First-principles data

r²SCAN ΔSCF on r²SCAN+rVV10 geometries run on bare amorphous InGaZnO4, surface Ga atom (bonded to 3 O, and to N of the adsorbate; 1.9 Å below the adsorbate-free surface's top heavy atom) beside reacted ZrCp(NMe2)3 (split into C9H17N2Zr (on O and Zn) and C2H6N (on Ga)), coverage 0.86 per nm² (remark: its lab check passed, but had no case like this; one small patch, and a learned potential made the glass; other products may be lower) finished: Ga 2p3/2 BE shift from the substrate signal = -0.22 eV, Ga 2p3/2 core-level shift excluding final-state screening, relative to the same line of the substrate = -0.25 eV, core-hole screening contribution to the Ga 2p3/2 BE shift relative to the substrate signal = 0.03 eV
r²SCAN-D4//PBE0-D3(BJ) run on gas-phase reaction Al(CH3CH(CH3)O)(CH3)2 → AlH(CH3)2 + CH3C(CH3)O (remark: the same calculation in ωB97M-V missed its lab check) finished: ΔHr(T = 298 K) = 190.1 kJ mol⁻¹
r²SCAN+rVV10 run on five-coordinate site of α-AlF3(01-12), top Al atom (originally bonded to 5 F) carrying 2 CO, 1.92 nm² surface cell (remark: a state may be metastable) finished: Al Bader charge = 2.63 e, sum of the Bader charges of the ligands = -0.01 e, displacement of the Al atom away from the surface = 0.26 angstrom, shortest bond distance from the Al atom to the surface = 1.75 angstrom, no. of Al-surface bonds left = 4
ωB97M-V/SMD//B3LYP-D4 run on intermediate in the aqueous cleavage of the Si-N bond of Si(NH2)3-NH2 (a cluster model of silicon nitride) by H2SO4, 3 further explicit waters, etchant at 1 mol/L, its parts already together, associative path; at this point: adduct finished: bond order (Wiberg) of the Si–N linkage to the departing fragment = 0.45, IAO net charge q(Si) of the central atom = 1.73 e, IAO partial charge of the leaving nitrogen atom = -0.76 e, Si-O Wiberg bond order (new bond) = 0.58
DFT-r2SCAN run on amorphous multicomponent oxide with In, Ga and Zn cations in a mole ratio of 4:1:1, Zn atom (bonded to 5 O; 3.91 Å from the defect) at interstitial H (charge +1; as a hydroxyl; nearest metals In at 2.7 Å, Ga at 2.7 Å, In at 2.7 Å, In at 2.8 Å and In at 2.9 Å) (remark: not checked against measurements; a learned potential made the glass; without the cell's charged background, about 0.2 eV higher per unit of positive charge; with the core hole its sign may differ) finished: initial-state ΔBE(Zn 1s) vs. the Zn mean in the defect-free film = 0.15 eV, ΔEB(Zn 1s, initial state) with respect to the same site in the defect-free cell = 0.08 eV
rev-vdW-DF2 with HSE06 band edges run on 2H-WS2, Mg_W defect, chemical potentials referenced to the elemental phases (remark: not checked against measurements) finished: defect formation energy E^f for a mid-gap Fermi level = 2.68 eV, ground-state defect charge for EF − EV = Eg/2 = -1 e
r²SCAN+rVV10 run on strontium-doped HfO2 in the polar Pca2_1 phase, Sr on 3.12% of cation sites with compensating V_O on 1.56% of O sites, (111) film, 0% epitaxial strain, one Hf31SrO63 SQS supercell (remark: not checked against measurements) finished: cell length a = 5.243 angstrom, lattice constant b = 5.024 angstrom, c = 5.066 angstrom
r²SCAN+rVV10 run on CoCl2(10-14) surface, reaction Co* + CO(g) → Co(CO)* at a top Co atom (originally bonded to 5 Cl), 1.49 nm² surface cell (remark: not checked against measurements; another spin state is close in energy) finished: reaction energy for uptake of the ligand = -0.63 eV
ωB97M-V//ωB97X-D3(BJ) run on the gas-phase dissociative electron attachment e⁻ + SiEtF3 → SiEtF2⁻ + F (remark: not checked against measurements) finished: thermochemical threshold at 0 K = 5.33 eV
ωB97M-V//PBE0-D3(BJ) run on gas-phase reaction Fe(hfac)2 + H2O → Fe(OH)(hfac) + Hhfac, hfac: hexafluoroacetylacetonato (remark: not checked against measurements) finished: 298 K reaction enthalpy = 117.1 kJ mol⁻¹, reaction free energy at 298 K and 1 bar = 98 kJ mol⁻¹, reaction free energy at 500 K and 1 bar = 83 kJ mol⁻¹, reaction free energy at 700 K and 1 bar = 67 kJ mol⁻¹
DFT-PBEsol run on Al3Ti (I4/mmm), Al-Ti divacancy, D022 structure (remark: the same calculation in r2SCAN missed its lab check on diffusion in compounds; a lower path may exist) finished: migration barrier along c = 2.13 eV, Ea of diffusion along [001], formation energy included, stoichiometric material at 300 °C = 5.60 eV
r²SCAN+rVV10 run on fluorinated wurtzite ZnO(10-10), with 11.9 F per nm², ligand transfer F* + SiBr4 → Br* + SiFBr3, which hands Br to a top Zn atom (originally bonded to 4 F and 1 O), 1.34 nm² cell (remark: not checked against measurements; the surface is metastable, as it has a lower form) finished: adsorption energy before reaction (negative if bound) = -0.60 eV, ΔE_rxn (separated reactants → separated products) = -1.26 eV, energy of the adsorbed product state with respect to the separated reactants = -1.82 eV, desorption energy of the gaseous reaction product = 0.56 eV
ωB97M-V//r²SCAN+rVV10 run on ZrF4(100) in the β phase, reaction Zr* + 4 F* + 4 CH3OH(g) → Zr vacancy + Zr(OCH3)4(g) + 4 HF(g) at a top Zr atom (originally bonded to 6 F), 1.54 nm² surface cell (remark: r2SCAN+rVV10 missed its lab check on which materials etch) finished: overall energy of reaction per atom etched = 5.33 eV
DFT-HSE06 run on β-Si3N4 (P6_3/m), Os_Si defect, total magnetic moment 2 μB for q = -4 and 1 μB for q = -5, metastable configuration at q = -4 (remark: one charge is never the lowest (negative U); an unsure charge correction) finished: ε(4-/5-) − Ev = 4.12 eV, Ec − ε(4-/5-) = 1.65 eV
one-shot HSE06 on r²SCAN+rVV10 orbitals and geometries run on Pca2_1 Hf0.5Zr0.5O2 (101) slab in vacuum (8 cation layers), polar c axis, layer-by-layer Hf/Zr ordering, 5 adsorbed H2O per face per 37 Å² surface unit cell (remark: not checked against measurements; includes the effect of the field from its faces' net charge) finished: surface excess energy per unit area relative to the parent crystal and gaseous H2O at 0 K, averaged over both sides = -0.457 J m-2, relative energy ΔE taking the bulk m-phase (P21/c) and isolated H2O at 0 K as zero = -65.1 meV per cation
ωB97X-D3(BJ) run on intermediate of the gas-phase ligand exchange ScCp3 + Al(CH3)3 → Sc(CH3)Cp2 + Al(CH3)2Cp, singlet, both breaking and forming bonds present finished: r_Sc–C (bond cleaved in the reaction) = 2.50 angstrom, Mayer bond order of the Sc–C bond broken in the reaction = 0.58, r_Al–C (bond cleaved in the reaction) = 2.06 angstrom, Mayer bond order of the Al–C bond broken in the reaction = 0.70, Sc–C separation for the bond created by the reaction = 2.48 angstrom, Mayer bond index of the Sc-C bond that the reaction creates = 0.48
HSE06 + Boltzmann transport with a constant relaxation time run on filled skutterudite BaRu4Sb12, after r2SCAN structural relaxation (remark: the same calculation in r2SCAN missed its lab check on Hall coefficients for a constant mean free path; the mean Hall coefficient's sign depends on the scattering that is assumed) finished: ordinary low-field Hall coefficient RH at 295 K (negative for electrons) = -6.97 ×10⁻¹⁰ m³/C
r²SCAN+rVV10 run on wurtzite GaN with In on 33.3% of the cation sites, (0001) film at -2% biaxial strain, one quasi-random Ga32In16N48 cell finished: cell volume divided by the number of cation sites = 24.45 Å³, lattice constant ratio (c/a) = 1.677, mean wurtzite internal parameter u = 0.3714, average in-plane normal stress, (σ1 + σ2)/2, tension positive = -7.9 GPa
harmonic transition-state theory on optB88-vdW//rev-vdW-DF2 run on elementary step CF3CHO* + * → CF3CO* + H* on Rh(211) (remark: the same calculation in rev-vdW-DF2 missed its lab check on barriers) finished: log10 of the rate constant of the forward reaction in s⁻¹ at 200 °C = 10.4, log10 of the rate constant of the forward reaction in s⁻¹ at 300 °C = 10.9, log10 of the rate constant of the forward reaction in s⁻¹ at 400 °C = 11.2, 300 °C reverse rate constant per site at unit coverages, log10(k/s⁻¹) = 7.6, log10 of the reaction probability per gas-surface collision at 300 °C = 0.0
DFT-r2SCAN run on Ru (P6_3/mmc), (0001)[1-100] shear with a fixed superimposed hydrostatic pressure of 4 GPa, other stresses relaxed to their hydrostatic values, stress and strain in excess of the hydrostatic preload finished: bond length d of the most stretched Ru–Ru pair at a shear strain of 14% = 2.928 angstrom, bond length d of the most stretched Ru–Ru pair at a shear strain of 17.5% = 3.106 angstrom
RPBE + transition-state theory with a kT/h prefactor run on unsaturated bond on a Si atom bonded to three O atoms, close to the interface of SiO2 on Si0.75Ge0.25(001) strained to match Si, 3.6 Å into the amorphous SiO2 from interface 2, total charge 0, reaction: Si• + HF → Si-F + H (remark: one path at one site in one model; the released atom ends up bonded, not free; not checked against measurements) finished: log10 of the zero-point-energy-corrected forward reaction frequency in Hz (s⁻¹) at 125 °C = 3.6, log10 of the zero-point-energy-corrected forward reaction frequency in Hz (s⁻¹) at 400 °C = 7.6
optB88-vdW//rev-vdW-DF2 run on SiH3SiH2* on Br-precovered Mo(110), 6.2 Br nm⁻², surface cell area 1.12 nm² (remark: the same calculation in rev-vdW-DF2 missed its lab check on clean surfaces; an adsorbed state may be short-lived) finished: E_f (vs. SiH4(g), H2(g)) = -0.95 eV, change in adsorption energy relative to the clean surface (positive = weaker binding) = 1.14 eV
r²SCAN+rVV10 on rescaled r²SCAN geometries run on CuAl2 (I4/mcm), S bound to the Cu vacancy, S coordinated by 5 Al and 1 Cu, one Al atom displaced from its own site onto the Cu sublattice (remark: not checked against measurements) finished: ZPE-uncorrected E_bind(S_i–vacancy) with attraction taken as positive = 0.56 eV, S–vacancy binding energy (relative to interstitial S, positive for attraction, with r2SCAN ZPE correction) = 0.58 eV
r²SCAN+rVV10//rev-vdW-DF2 run on elementary step CF3C(O)2CHC(O)CF(O)O* + * → CF3C(O)2CHC(O)CFO* + O* on Cu(111) (remark: not checked against measurements) finished: reaction energy with each species adsorbed separately = -0.47 eV